Simulation summary

When one impact of a neutral 25 eV Ne atom on fluorine-terminated silicon (100) in the 2×1 reconstruction (one F at each end of every dimer) (incident along the normal, on a line that passes 1.31 Å from Si 2.5 Å below the top and 0.63 Å from Si 3.9 Å below the top, slab at 0 K, depths below the host's highest atom, negative above it) is calculated with r²SCAN molecular dynamics (remark: one trajectory, not a mean), the depth of the projectile at t = 0.8 fs is -3.44 Å, the depth of the projectile at t = 5 fs is -2.79 Å, the depth of the projectile at t = 9.3 fs is -2.14 Å, the depth of the projectile at t = 13.5 fs is -1.49 Å, the depth of the projectile at t = 17.7 fs is -0.84 Å and the depth of the projectile at t = 22 fs is -0.19 Å.
We ran transition-state theory with Eckart tunneling on ωB97M-V//ωB97X-D3(BJ) on the gas-phase protolysis BCl3 + PH3 → BCl2PH2 + HCl (remark: this method missed its lab check on rates) and found that its log10 of the high-pressure-limit rate constant (cm³ molecule⁻¹ s⁻¹) at 100 °C is -32.2, its log10 of the high-pressure-limit rate constant (cm³ molecule⁻¹ s⁻¹) at 200 °C is -28.1, its log10 of the high-pressure-limit rate constant (cm³ molecule⁻¹ s⁻¹) at 300 °C is -25.3 and its log10 of the high-pressure-limit rate constant (cm³ molecule⁻¹ s⁻¹) at 400 °C is -23.4.
When a F dopant on a Sb site (FSb) in ordered AlSb0.125As0.875 in #216 (an ordered alloy) is calculated with r²SCAN with HSE06 band edges (remark: such peaks were too low in GaN), the photoluminescence peak energy for radiative recombination of a conduction-band electron with the defect in charge state +2 is 0.55 eV.
We ran optB86b-vdW on r²SCAN geometries on Fe diffusing by the vacancy mechanism in titanium disilicide in #63 (on Ti's site, paired with a vacancy of Ti, axes a < c < b) (remark: the same calculation in r2SCAN missed its lab check; an upper bound) and found that its activation energy for diffusion with a frozen-in vacancy concentration is 3.69 eV.
We ran PBEsol on rescaled r²SCAN geometries on a free-standing (110) nanofilm (thickness 2.9 nm) of molybdenum in #229 (13 atomic layers, with 7.1 F atoms/nm² adsorbed in an ordered layer on the top face, 300 K, current along [001]) (remark: not checked against measurements) and found that its G_ball/W (ΔEF = -0.2 eV) is 39.4 G₀/nm, its G_ball/W (ΔEF = -0.1 eV) is 40.1 G₀/nm, its G_ball/W (ΔEF = +0.1 eV) is 41.6 G₀/nm and its G_ball/W (ΔEF = +0.2 eV) is 44.1 G₀/nm.
We ran HSE06 hybrid DFT on the Hf-H pair (Hf_Al–H_i) in α-alumina (charge +1, spin 1/2, about C1 symmetry, nucleus: O with 3 Al at 1.86 to 1.99 Å, 1 Hf at 2.00 Å and 1 H at 2.10 Å, 2.1 Å from the atom with the most spin, mean of 2 alike) (remark: this charge is never the stable one; the sign means little, as η is near 1) and found that its ¹⁷O NQCC is 2.26 MHz and its EFG asymmetry parameter η is 0.91.
We ran LAK on r²SCAN geometries on a Zn atom (bonded to 5 O; to 4 O without the defect; 3.91 Å from the defect) at interstitial H (charge +1; as a hydroxyl; nearest metals Zn at 2.3 Å, Ga at 2.5 Å, Zn at 2.5 Å, In at 2.7 Å and Ga at 2.9 Å) in amorphous InGaZnO_x (In/Ga/Zn molar ratio 2/1/2) (remark: such values missed their lab check; a learned potential made the glass; the sign means little, as η is near 1) and found that its ⁶⁷Zn NQCC (C_Q) is 14.2 MHz.
When the reaction 1/2 I2(g) → I(surface) on initially clean Rh(111) after adsorption of 1.3 I atoms per nm² (0.75 nm² cell) is calculated with RPBE//r²SCAN+rVV10 (remark: r2SCAN+rVV10 missed its lab check; its electronic state is in doubt; r2SCAN+rVV10's magnetism here may be an artefact), the average ΔE of reaction over the coverage range from zero to the present coverage is -1.62 eV.
We ran r2SCAN meta-GGA on V impurity at the (10-12) symmetric tilt boundary with [1-210] tilt axis in hexagonal close-packed Ru (substituting for Ru 1.3 Å from the boundary plane, one solute atom per 0.69 nm²) (remark: this method missed its lab check) and found that its energy change on moving the solute from a substitutional site in bulk Ru to the segregation site is -0.19 eV.
When the Mn-Zn pair (MnGa–ZnGa) in wurtzite gallium nitride (charge -1, spin 2, about Cs symmetry, nucleus: Mn with 4 N at 1.89 to 2.01 Å, part of the defect and with the most spin) is calculated with DD-PBE0 on HSE06 geometries (remark: transition-metal guests' couplings missed their lab check; the orbital term is left out, and may be large), the ⁵⁵Mn isotropic hyperfine coupling constant is -100 MHz and the ⁵⁵Mn dipolar HFC constant (A∥ − A_iso)/2 is -21.0 MHz.
We ran rev-vdW-DF2 on an ordered monolayer of the thiol C8H18S (R-SH → RS* + ½ H2, R = octyl) on bare θ-TaN(0001), ending in Ta (3.84 molecules per nm², 2 per cell) (remark: not checked against measurements) and found that its Φ_bare is 5.29 eV.
When a Zn atom (bonded to 4 O; 3.76 Å from the defect) at an O vacancy (charge 0; the missing O was bonded to 4 Zn; nearest metals Zn at 1.6 Å, Zn at 1.8 Å, Zn at 1.9 Å, Zn at 2.1 Å and Zn at 3.5 Å) in amorphous InZnO_x (In/Zn = 1/3) is calculated with r2SCAN meta-GGA (remark: such values missed their lab check; a learned potential made the glass; the sign means little, as η is near 1), the ⁶⁷Zn NQCC (C_Q) is 20.0 MHz and the EFG asymmetry parameter η is 0.97.
We ran HSE06 hybrid DFT on Cd on Zr's site in monoclinic ZrO2 in P21/c (charge -1, spin 1/2, about C1 symmetry, nucleus: O with 2 Zr at 1.99 to 2.06 Å and 1 Cd at 2.16 Å, 2.77 Å from the atom with the most spin) (remark: this charge is never the stable one) and found that its isotropic hyperfine interaction with the oxygen-17 nucleus is -10.8 MHz, its axial component of the ¹⁷O hyperfine tensor, (A∥ − A_iso)/2 is -6.27 MHz, its ¹⁷O NQCC is -1.46 MHz, its EFG asymmetry parameter η is 0.50, its Voronoi spin population of the atom is 0.035 electrons and its site-projected net spin of s character (PAW sphere) is 0.002 electrons.
When HfO2:(Si,Sn) in the polar Pca2₁ phase, on 6.25% and 6.25% of cation sites respectively (stress-free, one quasi-random Hf28Si2Sn2O64 cell, single domain, axis 1 the long one and 3 along the polarization as counted from fluorite) is calculated with r2SCAN meta-GGA (remark: not checked against measurements; the polar phase is strongly distorted), the elastic stiffness C44 is 79 GPa, the elastic stiffness C55 is 19 GPa and the elastic stiffness C66 is 75 GPa.
When a Ga atom (bonded to 4 O; 3.59 Å from the defect) at an O vacancy holding two H (charge +2; as one H on metal and a hydroxyl; the missing O was bonded to 1 In, 1 Ga and 1 Zn; nearest metals Ga at 2.1 Å, Zn at 2.2 Å, In at 2.7 Å, Ga at 2.8 Å and Zn at 3.1 Å) in amorphous InGaZnO_x (In/Ga/Zn molar ratio 1/4/1) is calculated with LAK on r²SCAN geometries (remark: such values missed their lab check; a learned potential made the glass), the quadrupole interaction constant C_Q of the ⁷¹Ga nucleus is 15.2 MHz.
When the reaction SiFN(CH3)2* → N(CH3)2* + SiF* on Si-terminated HfSi(210) (axes b < c < a) is calculated with rev-vdW-DF2 (remark: the saddle has no imaginary mode on a rigid slab), the N-Si bond length in the transition state (breaking bond) is 3.96 Å, the net QTAIM charge on the adsorbate in the transition state is -0.82 e and the ΔE_ZPE‡ for the forward reaction is -0.08 eV.